Computed values

- Al2LaO6Sc (P-3m1, trigonal): LDA theoretical lowest direct band-gap energy E_dir 3.709 eV